## TiI₄ + Al(CH₃)₂Cl → TiClI₃ + Al(CH₃)₂I (gas-phase ligand exchange)
r2SCAN-D4//ωB97X-D3(BJ) results
remark: not checked against measurements
enthalpy change from reactants to products at 298 K: 3.0 kJ mol⁻¹

## Ta_W with adjacent adsorbed H in monolayer 2H-WS₂ without substrate
dielectric-dependent range-separated hybrid r2SCAN results
most stable charge state for E_F at midgap: 0.00 e
upper limit of the stable charge-state range: 0.00 e
most negative thermodynamically stable charge: -1 e

## Si (Fd-3m, cubic), ordered substitutional alloy with In occupying 1/16 of the Si sites, neutral Si15In cell of symmetry F-43m, in shear on (111) along [11-2], other stresses relaxed
DFT-r2SCAN results
Cauchy shear stress at 1.4% shear strain: 0.51 GPa
Cauchy shear stress at 3.5% shear strain: 1.28 GPa
Cauchy shear stress at 7% shear strain: 2.66 GPa
Cauchy shear stress at 10.5% shear strain: 4.00 GPa
Cauchy shear stress at 14% shear strain: 5.11 GPa
Cauchy shear stress at 17.5% shear strain: 5.95 GPa

## the reactant complex of the gas-phase reaction Ru(C6H6) + C6H5OH → RuH(OC6H5)(C6H6), triplet; second reactant: a molecular model of a phenolic hydroxyl; surface modeled: an oxidised carbon mask, or a resist
r2SCAN-D4//ωB97X-D3(BJ) (ωB97X-V for some structures) results
remark: not checked against measurements
ΔH(298 K) relative to separated reactants: -137.1 kJ mol⁻¹

## RP-type layered perovskite Ca₃Zr₂O₇, (001) film at 0% biaxial strain, space group Cmc21, the ideal Ruddlesden-Popper cell's axes a ≤ b
DFT-PBEsol results
remark: the same calculation in r2SCAN+rVV10 missed its lab check; r2SCAN+rVV10 missed a lab check of how strain shifts anatase's soft mode
ω_soft (E ∥ a): 94 1/cm
polar soft-mode frequency ω_SM along b: 94 1/cm
ω_soft (E ∥ c): 87 1/cm
soft-mode dielectric strength normalised to the sum over all polar phonons (E ∥ a): 0.11
soft-mode fraction of the ionic dielectric constant along b: 0.11
soft-mode share of the c-axis lattice permittivity: 0.28

## Σ11 (113)[1-10] symmetric tilt grain boundary in CsCl-type IrAl
PBEsol + SOC + Landauer transport results
remark: the same calculation in r2SCAN missed its lab check on pure metals' clean boundaries
specific resistance: 7.36 fΩ m²
mean electron reflectance: 69.6 %
area-normalised Landauer conductance, G/A: 0.09455 ×10¹⁵ S/m²

## HfO₂ in the polar orthorhombic Pca2_1 structure with Y replacing 6.25% and Ce replacing 3.12% of the cations, charge-balanced by vacancies on 1.56% of the O sites, stress-free, one quasi-random Hf29Y2CeO63 cell, uniform polarization reversal with oxygen crossing the cation planes, through Pbcm
DFT-r2SCAN results
remark: not checked against measurements
barrier height for polarization switching: 171.0 meV per formula unit
energy difference between the reversed and initial states at fixed dopant positions: 14.9 meV per formula unit
P_sp (half the switching charge along c): 69.7 μC cm⁻²

## InGaZnO₄ in a low-density amorphous state at 5.53 g/cm³, O atom (bonded to 1 In, 1 Ga and 2 Zn at 1.85 to 2.41 Å), defect-free, quenched sample 2
HSE06 on r2SCAN geometries results
remark: such values missed their lab check; a learned potential made the glass
C_Q (e²qQ/h) of ¹⁷O: 4.04 MHz